Q: What does HISS give for interstitial O near the interface of amorphous Al2O3 on amorphous InGaZnO4 (4.4 Å into the amorphous InGaZnO4 from interface 1, bonded to 2 O at charge +2, bonded to 2 Ga + 1 Zn at charge -2) (remark: one site in one model; a metastable level in HSE06; includes a wider rearrangement of the stack; its depth differs with its charge; the same calculation in HSE06 missed its lab check)?
A: The defect level (+2/+1) above EV of a-InGaZnO4 is 1.43 eV.

Q: What does r2SCAN give for O vacancy with added N near the amorphous SiO2/amorphous InGaZnO4 interface (model 2) (1.3 Å deep in a-InGaZnO4, measured from interface 2) (remark: one site in one model; a metastable level in HSE06; the glass itself may hold the carrier; the defect moves or rebonds away from this site; includes a wider rearrangement of the stack; the same calculation in HSE06 missed its lab check)?
A: The defect level (+4/+3) above EV of a-InGaZnO4 is 0.73 eV, the defect level (+3/+2) above EV of a-InGaZnO4 is 0.71 eV and the defect level (+2/+1) above EV of a-InGaZnO4 is 1.31 eV.

Q: What does HISS give for near-interfacial V_O defect with one H atom added, a-HfO2 on a-InGaZnO4 (1.1 Å deep in a-HfO2, measured from interface 1) (remark: one site in one model; one charge is only metastable; the passivant doesn't stay bonded at the defect; includes a wider rearrangement of the stack; its depth differs with its charge; the same calculation in HSE06 missed its lab check)?
A: The defect level (+3/+2) above EV of a-InGaZnO4 is 7.00 eV.